First-principles data

Task: estimate the hybrid DFT (HSE06) result for Ag4InGa (Amm2) (1 + 1 superlattice).
Answer: ΔHf -0.04 eV/atom

Task: estimate the DFT (PBEsol) result for trigonal YBiO3 (P3m1) (1 + 1 superlattice).
Answer: low-frequency dielectric constant 35.8